Computed values

| compound | space group | theory | remark | net magnetic moment μ [μB/atom] |
|---|---|---|---|---|
| orthorhombic Ni-Pt-Zn-Ga compound Ni$_2$Pt$_7$Zn$_7$Ga$_2$ | Cmmm | r2SCAN | - | 0.00 |
| triclinic B$_{20}$LiN$_{20}$ | P$\bar{1}$ | r2SCAN+D4 | the magnetic order is undecided | 0.02 |
| trigonal vanadium zinc carbide V$_4$Zn$_2$C$_3$ | P$\bar{3}$m1 | r2SCAN | - | 0.00 |
| trigonal Ti-Co-Al compound TiCo$_3$Al$_2$ | P$\bar{3}$m1 | r2SCAN | - | 0.17 |